Calculated properties

HfZrO4 in Pc, F on O's site next to interstitial H, on the O site with 1 Hf + 2 Zr neighbours at a mean 2.11 Å, net spin 1 μB at charge -1 and 0 μB at charge -2 by hybrid DFT (HSE06) (remark: one charge is never the lowest (negative U)) => generalised configuration coordinate offset ΔQ between the -1 and -2 charge states 7.87 amu^½ Å, maximum ionic displacement between the -1 and -2 charge states 1.01 Å
a free-standing (001) film of 10 cation layers cut from rutile (P42/mnm) GeO2, 2×2 cell, with 4 HF taken up on each face per 78 Å² cell by r²SCAN+rVV10 (remark: the same calculation in HSE06 missed its lab check; sensitive to the arrangement of H; the k-mesh can miss a band edge) => ionisation energy from the bulk band edge (mean of both faces) 7.69 eV
thermal ALD of W on W(110) from WBr5, then CH3OH, doses: 10 Pa for 2 s then 100 Pa for 10 s, with 5 s purges by a mean-field microkinetic model on r²SCAN+rVV10//rev-vdW-DF2 (worse than guessing on published processes) (remark: this model missed its lab check; saturation is unsure, as dense layers rebuild the surface; no growth of W; that may be false, as this functional puts deposition too far uphill) => net areal density of W atoms added per cycle at 100 °C 0.00 atoms/nm², net areal density of W atoms added per cycle at 200 °C 0.00 atoms/nm², net areal density of W atoms added per cycle at 300 °C 0.00 atoms/nm²
anatase-type TiO2 with Ti-site co-doping by 1 Ga and 1 P per 16 formula units, most stable arrangement identified, cell fully relaxed at 0 GPa by DFT-LDA (remark: the same calculation in r2SCAN+rVV10 missed its lab check; the rutile cell can't hold a distortion that may lower it; these methods wrongly put other TiO2 phases below rutile) => E_rel (rutile reference) -31.6 meV per formula unit
h-boron nitride, interstitial H atom complexed with Mg on the B site, at the measured lattice, charge -1, spin 1/2, about Cs symmetry, nucleus: N with 2 B at 1.39 to 1.40 Å and 1 Mg at 1.95 Å, 3.97 Å from the atom with the most spin, mean of 2 alike by hybrid DFT (HSE06) (remark: this charge is never the stable one) => ¹⁴N principal hyperfine coupling constant (smallest in magnitude) 0.67 MHz, intermediate-magnitude principal value of the ¹⁴N hyperfine tensor 0.69 MHz, largest-magnitude principal value of the ¹⁴N hyperfine tensor 1.23 MHz, part of the ¹⁴N hyperfine constant a_iso due to core-electron spin polarization -0.05 MHz
vanadium disilicide in P6222, no. 180, one F atom captured by the V monovacancy, F neighboring 3 Si, incl. V vacancy formation, μ_F from HF with H2 as product, μ_V from pure V by r²SCAN+rVV10 on rescaled r²SCAN geometries (remark: not checked against measurements) => energy of solution ΔE_sol (ZPE not included) 4.80 eV, energy of solution corrected for zero-point vibrations using r2SCAN frequencies 4.74 eV
Si dangling bond back-bonded to three O atoms near the interface of SiO2 on Si0.5Ge0.5(001) strained to Si, 3.6 Å into the amorphous SiO2 from interface 2, total charge 0, reaction: Si-Cl + H2O → Si-OH + HCl by hybrid DFT (HSE06) (remark: one path at one site in one model; the reactants have a lower arrangement; not checked against measurements) => activation energy of the forward reaction 1.10 eV, reaction energy, ΔE -0.24 eV
diamond cubic Si in Fd-3m, Ga on Si's site next to S on Si's site, charge 0, spin 1/2, about C3v symmetry, nucleus: S with 3 Si at 2.39 to 2.40 Å and 1 Ga at 2.59 Å, part of the defect, 2.39 Å from the atom with the most spin by PBEsol on HSE06 geometries (remark: probably depends on the cell's size) => CQ(³³S) 12.2 MHz, local spin population from Voronoi analysis 0.045 electrons
gas-phase protolysis Mo(N(CH3)2)4 + HI → Mo(N(CH3)2)3I + HN(CH3)2 by collision theory for hard spheres 5 Å across (remark: not checked against measurements; no saddle was found, and the real rate may be far lower) => common logarithm of an upper bound on the second-order rate coefficient in cm³ molecule⁻¹ s⁻¹ at 100 °C in the infinite-pressure limit -9.6, common logarithm of an upper bound on the second-order rate coefficient in cm³ molecule⁻¹ s⁻¹ at 200 °C in the infinite-pressure limit -9.6, common logarithm of an upper bound on the second-order rate coefficient in cm³ molecule⁻¹ s⁻¹ at 300 °C in the infinite-pressure limit -9.5, common logarithm of an upper bound on the second-order rate coefficient in cm³ molecule⁻¹ s⁻¹ at 400 °C in the infinite-pressure limit -9.5
zinc-blende gallium phosphide in F-43m, no. 216, missing Ga atom complexed with Si on the Ga site, charge +1, spin 3/2, about Cs symmetry, nucleus: P with 4 Ga at 2.36 to 2.37 Å, 6.7 Å from the atom with the most spin, mean of 2 alike by DD-PBE0 on HSE06 geometries (remark: the ground state is unsure) => local spin population from Voronoi analysis 0.048 electrons
CuCl2(s) in C2/m, etch reaction CuCl2(s) + CH3COOH(g) → CuCl(CH3COO)(g) + HCl(g) by RPBE//r²SCAN+rVV10 (remark: only r2SCAN+rVV10 has a lab check's verdict) => overall reaction energy per atom removed 0.70 eV
zircon-type ZrSiO4, interstitial Sb atom, in the lowest-energy configuration along its migration path by DFT (r2SCAN) (remark: not checked against measurements) => P_min (q = +3, EF at VBM), lowest principal value of the elastic dipole tensor Pij (P > 0 for expansion) 21.2 eV, intermediate principal value of the elastic dipole tensor (positive = expansive) for charge state +3, Fermi level at the VBM 33.8 eV, largest principal elastic dipole component, q = +3, Fermi level referenced to and set at the VBM (positive sign for lattice dilation) 42.1 eV
non-crystalline HfO2 carrying 6.7 fluorine atoms per nm² of surface, surface F atom (bonded to Hf; accepting an H bond from N; 1.6 Å below the adsorbate-free surface's top heavy atom) beside intact adsorbed NH3, 0.84 nm⁻² coverage by PBEsol ΔSCF on r²SCAN+rVV10 geometries (remark: its lab check passed, but had no case like this; one small patch, and a learned potential made the glass; the surface is metastable, as it has a lower form; a bond of the surface opens) => binding energy Eb of the fluorine 1s level with respect to the vacuum level of the surface without adsorbates (calibrated to one measured line) 690.53 eV
a Ga vacancy with added H near the interface of Al2O3 on As-terminated In0.5Ga0.5As(001), 5.4 Å into the In0.5Ga0.5As from interface 1, the upper As-terminated (001) face of In0.5Ga0.5As against Al2O3 by DFT (r2SCAN) (remark: one site in one model; the defect moves or rebonds away from this site; not checked against measurements) => H binding energy, EF at the valence band top of In0.5Ga0.5As, reference interstitial H 9.1 Å into In0.5Ga0.5As, positive when bound 0.55 eV, hydrogen binding energy (> 0 if bound) relative to the interstitial 9.1 Å within In0.5Ga0.5As, EF at mid-gap of In0.5Ga0.5As 0.85 eV, binding energy (positive if bound) relative to interstitial H 9.1 Å into the In0.5Ga0.5As, Fermi level at the CBM of In0.5Ga0.5As 1.23 eV
InGaZnO4 in P2/m, vacancy of O next to a vacancy of O, Ga and Zn ordered in rows, charge +1, spin 1/2, on the O site with 3 In and 1 Zn at a mean 2.12 Å and the O site with 3 In and 1 Zn at a mean 2.12 Å, about C2h symmetry, nucleus: O with 2 Ga at 1.90 to 1.91 Å and 1 Zn at 1.95 Å, 3.21 Å from the atom with the most spin, mean of 2 alike by hybrid DFT (HSE06) (remark: this charge is never the stable one) => ¹⁷O isotropic hyperfine coupling constant -23.6 MHz, ¹⁷O dipolar hyperfine coupling T (A∥ = a_iso + 2T) -2.96 MHz, ¹⁷O CQ 5.61 MHz, η 0.16, local spin population from Voronoi analysis 0.024 electrons, spin-up minus spin-down s occupation in the atom's PAW sphere 0.003 electrons
amorphous oxide with a metal composition of In:Ga:Zn = 4:1:1, O atom (bonded to 3 In and 1 Zn; 2.83 Å from the defect) at an O vacancy (charge 0; the missing O was bonded to 2 In, 1 Ga and 1 Zn; nearest metals Zn at 1.7 Å, Ga at 1.7 Å, In at 2.4 Å, In at 2.4 Å and Ga at 3.3 Å) by DFT (r2SCAN) (remark: not checked against measurements; a learned potential made the glass; with the core hole its sign may differ) => O 1s binding energy shift in the initial-state approximation, relative to the O mean in the pristine film -0.14 eV, initial-state contribution to the O 1s binding energy shift, referenced to the same atom with no defect present 0.04 eV